Simulation summary

Formula	Space group	Functional	Magnetic moment [μB/atom]
La2Pt3Ge5	Ibam	DFT (r2SCAN)	0.0
CoCuBe2	Fm-3m	DFT (r2SCAN)	0.0
YRhH3	No. 63	DFT (r2SCAN)	0.0
Ba4Pd3Si5	No. 146	DFT (PBEsol)	0.0
grattarolaite (Fe3O3(PO4))	R3m	r2SCAN+U	0.0
TlNbO4	No. 13	hybrid DFT (HSE06)	0.0
Zn2SeIBr	No. 105	HSE06+D3	0.0
MgIr4GaAl2	No. 123	DFT (r2SCAN)	0.0
LaBi3O4S2	No. 7	DFT (r2SCAN)	0.0
La3PbH	No. 221	DFT (r2SCAN)	0.3
In3NbS2	No. 187	r2SCAN+rVV10	0.0
Li2Be(CN2)2	P42/mcm	hybrid DFT (HSE06)	0.0
HgAsO3	No. 162	DFT (r2SCAN)	0.0
K3AlSb2	No. 72	r2SCAN+rVV10	0.0
NaZr2CS2	P-3m1	DFT (r2SCAN)	0.0
Lu3Ru2Ge3	No. 63	DFT (r2SCAN)	0.0
Sr5Ca4C9S3	No. 4	DFT (r2SCAN)	0.0
NaYOsH6	No. 216	r2SCAN+rVV10	0.0
Mo2P3	Cmc21	DFT (r2SCAN)	0.0
MgSe2O5	Pbcn	r2SCAN+rVV10	0.0
RbYI3	P6322	r2SCAN+rVV10	0.0
Li2BeSi2	No. 141	DFT (r2SCAN)	0.0
Cs2PtI6	No. 107	r2SCAN+rVV10	0.0
Ca5Ge3	No. 140	DFT (r2SCAN)	0.0